Mg$_{3}$MnO$_{4}$ (Cmmm, No. 65), lattice parameters set to Mg$_{3}$CuO$_{4}$ values / r2SCAN meta-GGA / mean NN distance: 2.035 angstrom / ⟨d⟩ from the Mn site to its 6 NNs: 2.154 angstrom
V$_{3}$In (P4/mmm, No. 123), lattice parameters set to Nb$_{3}$In values / r2SCAN meta-GGA / mean NN distance: 2.692 angstrom / mean radius of the first coordination shell around the vanadium site: 2.925 angstrom
NbV$_{5}$ (Cmmm, No. 65), -1.5% biaxial strain in (001), no Poisson relaxation / r2SCAN meta-GGA / mean NN distance: 2.529 angstrom / shortest Nb–neighbor distance in the first coordination shell: 2.603 angstrom / longest Nb bond length in the first coordination shell: 3.048 angstrom
In$_{3}$Ga$_{4}$Sb$_{4}$As$_{3}$ (R3m, No. 160), +3.6% biaxial strain in (0001), no Poisson relaxation / r2SCAN meta-GGA / mean NN distance: 2.648 angstrom / shortest In–neighbor distance in the first coordination shell: 2.662 angstrom / longest In bond length in the first coordination shell: 2.867 angstrom
Pr2Zr2O5S2 (I4/mmm), +3% biaxial strain in the (001) plane, other dimensions held / DFT (PBEsol) / mean NN distance: 2.305 angstrom / shortest O–neighbor distance in the first coordination shell: 1.971 angstrom / longest O bond length in the first coordination shell: 2.110 angstrom
C$_{10}$H$_{10}$Ru (Pnma, No. 62), +3% shear, axes [100] and [001] / HSE06+D3 / mean NN distance: 1.131 angstrom / shortest Ru–neighbor distance in the first coordination shell: 2.168 angstrom / longest Ru bond length in the first coordination shell: 2.180 angstrom
platinum diphosphide (PtP$_{2}$) (Pa$\bar{3}$, No. 205), lattice parameters set to PtAs$_{2}$ values / r2SCAN meta-GGA / mean NN distance: 2.343 angstrom / ⟨d⟩ from the P site to its 4 NNs: 2.458 angstrom
ordered Sn$_{0.25}$Ge$_{0.75}$Se$_{0.75}$Te$_{0.25}$ (Pm, No. 6), +2.25% shear, axes [010] and [100] / r2SCAN+rVV10 / mean NN distance: 2.619 angstrom / shortest Sn–neighbor distance in the first coordination shell: 2.783 angstrom / longest Sn bond length in the first coordination shell: 2.914 angstrom
TiTa$_{5}$Al$_{2}$ (P$\bar{4}$m2, No. 115), lattice parameters set to TiMo$_{5}$Al$_{2}$ values / r2SCAN meta-GGA / mean NN distance: 2.547 angstrom / ⟨d⟩ from the Ta site to its 14 NNs: 2.881 angstrom
NiCu4Al2 (R-3m), +2.4% uniaxial strain along [11-20], other dimensions held / r2SCAN meta-GGA / mean NN distance: 2.501 angstrom / shortest Al–neighbor distance in the first coordination shell: 2.471 angstrom / longest Al bond length in the first coordination shell: 2.712 angstrom
V$_{5}$Se$_{2}$ (I4/mmm, No. 139), +4.5% shear, axes [100] and [001] / r2SCAN+D3(BJ) / mean NN distance: 2.525 angstrom / shortest Se–neighbor distance in the first coordination shell: 2.493 angstrom / longest Se bond length in the first coordination shell: 2.628 angstrom
copper indium selenide (CuInSe$_{2}$) (R$\bar{3}$m, No. 166), +3% biaxial strain in (0001), no Poisson relaxation / r2SCAN meta-GGA / mean NN distance: 2.751 angstrom / shortest In–neighbor distance in the first coordination shell: 2.846 angstrom / longest In bond length in the first coordination shell: 2.846 angstrom
Na$_{3}$Ba$_{3}$Sb$_{2}$Bi (P$\bar{6}$2m, No. 189), +2.4% shear, axes [11$\bar{2}$0] and [0001] / HSE06 hybrid DFT / mean NN distance: 3.374 angstrom / shortest Bi–neighbor distance in the first coordination shell: 3.244 angstrom / longest Bi bond length in the first coordination shell: 3.603 angstrom
In$_{2}$PbC (P6$_{3}$/mmc, No. 194), lattice parameters set to In$_{2}$SnC values / r2SCAN meta-GGA / mean NN distance: 2.578 angstrom / ⟨d⟩ from the Pb site to its 12 NNs: 3.368 angstrom
RhPtAl$_{2}$ (Fm$\bar{3}$m, No. 225), lattice parameters set to RhNiAl$_{2}$ values / r2SCAN meta-GGA / mean NN distance: 2.539 angstrom / ⟨d⟩ from the Pt site to its 8 NNs: 2.539 angstrom
Ti$_{3}$Ni$_{3}$PtSb$_{4}$ (Cm, No. 8), lattice parameters set to Ti$_{3}$Ni$_{3}$PtBi$_{4}$ values / r2SCAN meta-GGA / mean NN distance: 2.576 angstrom / mean radius of the first coordination shell around the antimony site: 2.822 angstrom
zinc orthosilicate phase II, -3% [001] uniaxial strain, lateral dimensions fixed / DFT (PBEsol) / mean NN distance: 1.726 angstrom / shortest Zn–neighbor distance in the first coordination shell: 1.941 angstrom / longest Zn bond length in the first coordination shell: 1.945 angstrom
Ta$_{7}$W (C2/m, No. 12), +6.75% shear, axes [010] and [001] / r2SCAN meta-GGA / mean NN distance: 2.743 angstrom / shortest W–neighbor distance in the first coordination shell: 2.726 angstrom / longest W bond length in the first coordination shell: 2.928 angstrom
CaPt$_{2}$ZnGe (P4/nmm, No. 129), lattice parameters set to CaPt$_{2}$ZnSi values / r2SCAN meta-GGA / mean NN distance: 2.581 angstrom / ⟨d⟩ from the Ge site to its 5 NNs: 2.467 angstrom
Mo$_{4}$Ru$_{6}$CoNi (Cm, No. 8), +1.5% [001] uniaxial strain, lateral dimensions fixed / r2SCAN meta-GGA / mean NN distance: 2.625 angstrom / shortest Ru–neighbor distance in the first coordination shell: 2.548 angstrom / longest Ru bond length in the first coordination shell: 2.762 angstrom
Sr$_{2}$CoGe (R3m, No. 160), +2% [0001] uniaxial strain, lateral dimensions fixed / r2SCAN meta-GGA / mean NN distance: 2.792 angstrom / shortest Sr–neighbor distance in the first coordination shell: 3.189 angstrom / longest Sr bond length in the first coordination shell: 3.191 angstrom
ordered Ga$_{0.875}$Al$_{0.125}$P$_{0.5}$Sb$_{0.5}$ (R3m, No. 160), lattice parameters set to Ga$_{7}$AlP$_{4}$As$_{4}$ values / r2SCAN meta-GGA / mean NN distance: 2.351 angstrom / ⟨d⟩ from the Sb site to its 4 NNs: 2.489 angstrom
ordered Cs$_{0.5}$K$_{0.5}$CuC$_{2}$ (P4/mmm, No. 123), lattice parameters set to KRbCu$_{2}$C$_{4}$ values / r2SCAN meta-GGA / mean NN distance: 1.874 angstrom / ⟨d⟩ from the Cs site to its 8 NNs: 3.169 angstrom
aluminum(II) oxide (AlO) (Imm2, No. 44), lattice parameters set to GaO values / HSE06 hybrid DFT / mean NN distance: 1.838 angstrom / ⟨d⟩ from the Al site to its 3 NNs: 1.853 angstrom